compound; symmetry; case; functional; remark; result
Sn3Se4; R-3m, rhombohedral; -; DFT-r2SCAN; -; density of states N(E) averaged over approximately E_F ± 0.4 eV 0.414 states/eV per atom
Nb3B2; P4/mbm, tetragonal; -; WC; -; density of states N(E) averaged over approximately E_F ± 0.4 eV 0.332 states/eV per atom
Al7Cr; Fm-3m, cubic; neutral interstitial nitrogen, 32-atom supercell; rev-vdW-DF2; -; "density of states N(E) averaged over approximately E_F ± 0.4 eV 0.489 states/eV per atom; spin polarization near E_F -2.45 %; highest spin moment of any atom 2.608 Bohr magnetons"
Ti4Si2CN; P-3m1, trigonal; neutral nitrogen monovacancy, 32-atom supercell; DFT-PBEsol; -; density of states N(E) averaged over approximately E_F ± 0.4 eV 0.468 states/eV per atom
purple gold (AuAl2); -; vanadium replacing gold, substituted fraction x = 1/8; HSE12s+SOC; -; density of states N(E) averaged over approximately E_F ± 0.4 eV 0.326 states/eV per atom
In2Pt5; Cccm, orthorhombic; -; DFT-PBEsol; -; density of states N(E) averaged over approximately E_F ± 0.4 eV 0.515 states/eV per atom
Fe2CoAl4; I4/mmm; neutral Co-on-Al antisite, 28-atom cell; r2SCAN+rVV10; doubtful: the average over energy may be far from the value at the Fermi level itself, and can even change the other way; density of states N(E) averaged over approximately E_F ± 0.4 eV 0.570 states/eV per atom
Ag6Zn6Sn; C2/m; Mg substituting for Zn (site 1 of 2), 1 in 12; DFT-r2SCAN; -; density of states N(E) averaged over approximately E_F ± 0.4 eV 0.249 states/eV per atom